compound & symmetry & system & theory & remark & result \\
\hline
Ca2RuAgO6 & R3, rhombohedral & neutral V_Ag center, 40-atom host supercell & MS1 & - & total magnetic moment per cell 3 μB; largest atomic spin magnetic moment 1.370 μB \\
K4IrO4 & C2/m, monoclinic & Cl_O center, 1 in every 16 substituted & GGA-PBEsol & doubtful: the cell isn't fully relaxed & total magnetic moment per cell 10.95 μB; largest atomic spin magnetic moment 1.275 μB \\
CsNO2 & P3_121, trigonal & Ra_Cs center, 1 in every 9 substituted & r²SCAN & - & total magnetic moment per cell 1 μB; largest atomic spin magnetic moment 0.124 μB \\
PbCd3Se2Te2 & Cm, monoclinic & As_Te center (next to 4 Cd), 1 in every 8 substituted & GGA-PBEsol & doubtful & total magnetic moment per cell 0.286 μB; largest atomic spin magnetic moment 0.024 μB \\
H2MnPCO6 & C2/m, monoclinic & As_P center, 1 in every 4 substituted & GGA-PBEsol & - & total magnetic moment per cell 20 μB; largest atomic spin magnetic moment 4.311 μB \\
Mn2Rh6B & Fm-3m, cubic & neutral B_i center, 36-atom host supercell & GGA-PBEsol & doubtful & total magnetic moment per cell 28.43 μB \\
BaWN3 & P1 & C substituting for N (site 6 of 6), 8.33% C & r²SCAN & - & total magnetic moment per cell 1 μB; largest atomic spin magnetic moment 0.135 μB \\
Cr3GaC & Cmcm, orthorhombic & neutral N_i center, 30-atom host supercell & GGA-PBEsol & doubtful & total magnetic moment per cell 0.034 μB; largest atomic spin magnetic moment 0.091 μB \\
skippenite (Bi2Se2Te) & R-3m, rhombohedral & C_Se center, 1 in every 14 substituted & r²SCAN+D3(BJ) & doubtful: the moment doesn't fit the electron count, so bands are partly filled on this k-mesh & total magnetic moment per cell 1.768 μB; largest atomic spin magnetic moment 0.724 μB \\
Mg2CdSe3 & Cc & As substituting for Se (site 3 of 3), 16.7% As & optB88-vdW & doubtful & total magnetic moment per cell 0.366 μB; largest atomic spin magnetic moment 0.101 μB \\
litharge (PbO) & - & Ag_Pb center, Ag doping level: 12.5% & rev-vdW-DF2 & - & total magnetic moment per cell 1 μB; largest atomic spin magnetic moment 0.363 μB \\
Ga2GeO5 & Pnnm & W substituting for Ge, 1 in 4 & GGA-PBEsol & doubtful: the moment doesn't fit the electron count, so bands are partly filled on this k-mesh & total magnetic moment per cell 1.611 μB; largest atomic spin magnetic moment 0.669 μB \\
B1 PbSe & - & Pt_Pb center, Pt doping level: 6.25% & SCAN & doubtful & total magnetic moment per cell 2 μB; largest atomic spin magnetic moment 0.820 μB \\
tetragonal SrHfO3 & I4/mcm, tetragonal & In_Sr center, 1 in every 8 substituted & GGA-PBEsol & - & total magnetic moment per cell 1 μB; largest atomic spin magnetic moment 0.282 μB \\
SrZrO3 & Pnma & Bi substituting for Sr, 1 in 8 & EV93 & - & total magnetic moment per cell 0.997 μB; largest atomic spin magnetic moment 0.443 μB \\
Al4ZrTiO10 & Amm2, orthorhombic & neutral V_Al center (site 1 of 2), 48-atom host supercell & r²SCAN+D3(BJ)-ATM & - & total magnetic moment per cell 3 μB; largest atomic spin magnetic moment 0.724 μB \\
LaAgCdP2 & P3m1, trigonal & Co_Ag center, 1 in every 9 substituted & GGA-PBEsol & - & total magnetic moment per cell 2 μB; largest atomic spin magnetic moment 1.569 μB \\
Li3UO4 & I4/mmm, tetragonal & neutral V_U center, 40-atom host supercell & MS1 & - & total magnetic moment per cell 1 μB; largest atomic spin magnetic moment 0.373 μB \\
LaCoN3 & P-1, triclinic & neutral V_Co center, 30-atom host supercell & LDA+U & - & total magnetic moment per cell 5 μB; largest atomic spin magnetic moment 1.544 μB \\
BaSn2O3 & Pca2_1, orthorhombic & N_O center (site 2 of 3), 1 in every 12 substituted & r²SCAN & - & total magnetic moment per cell 1 μB; largest atomic spin magnetic moment 0.217 μB \\
Sr2CuInO3S & P4/nmm, tetragonal & K_Sr center (4-fold site), 1 in every 8 substituted & HSE & doubtful & total magnetic moment per cell 0.000 μB; largest atomic spin magnetic moment 0.000 μB \\
epsilon-MoO3 & - & Gd_Mo center, 1 in every 8 substituted & rVV10 & - & total magnetic moment per cell 4 μB; largest atomic spin magnetic moment 6.748 μB \\
CuSiO3 & P2_1/m, monoclinic & Re_Cu center, 1 in every 6 substituted & r²SCAN+rVV10 & not the ground state & total magnetic moment per cell 8 μB; largest atomic spin magnetic moment 3.323 μB \\
BaCoSO & P2_1/m, monoclinic & Na_Ba center, 1 in every 8 substituted & r²SCAN & - & total magnetic moment per cell 1 μB; largest atomic spin magnetic moment 2.532 μB \\
ordered InAs0.5Sb0.5 & P1, triclinic & neutral V_As center (site 2 of 2), 32-atom host supercell & r²SCAN+D3(BJ) & doubtful & total magnetic moment per cell 0.332 μB; largest atomic spin magnetic moment 0.031 μB \\
Bi2OS2 & P4/nmm, tetragonal & C_S center (4-fold site), C doping level: 25% & rVV10 & doubtful: the moment doesn't fit the electron count, so bands are partly filled on this k-mesh & total magnetic moment per cell 1.276 μB; largest atomic spin magnetic moment 0.755 μB \\
alpha-Co & P6_3/mmc, hexagonal & Hf_Co center, 1 in every 36 substituted & LDA & doubtful & total magnetic moment per cell 52.1 μB \\
PbZrO3 & Imma, orthorhombic & Ga_Pb center, 1 in every 8 substituted & GGA-PBEsol & - & total magnetic moment per cell 1 μB \\
SrGaF5 & C2/c, monoclinic & S_F center (site 3 of 3), 1 in every 20 substituted & GGA-PBEsol & - & total magnetic moment per cell 1 μB; largest atomic spin magnetic moment 0.603 μB \\
triclinic NbS3 & - & Mn_Nb center (site 2 of 2), 1 in every 8 substituted & HSE & - & total magnetic moment per cell 4 μB; largest atomic spin magnetic moment 3.899 μB \\
K2Po & Fm-3m & neutral K vacancy, 24-atom cell & r²SCAN & - & total magnetic moment per cell 1 μB; largest atomic spin magnetic moment 0.103 μB \\
ordered Cd0.2Zn0.8O & Imm2, orthorhombic & As_O center (next to 2 Cd and 2 Zn), 1 in every 15 substituted & MGGAC & - & total magnetic moment per cell 1 μB; largest atomic spin magnetic moment 0.324 μB \\